Computed values

DFT (r2SCAN) predicts that CaCuZnGa2 intermetallic (I-4m2) has a formation energy from the elements of -0.36 eV per atom.

r2SCAN+rVV10 predicts that VTe2 (R-3m) has a formation energy from the elements of -0.41 eV per atom.

DFT (r2SCAN) gives HfPdAu4 intermetallic (C2/m) a formation energy from the elements of -0.40 eV per atom.

DFT (r2SCAN) gives AgMgZnF6 (silver magnesium zinc fluoride) (C2/c) a formation energy from the elements of -2.54 eV per atom.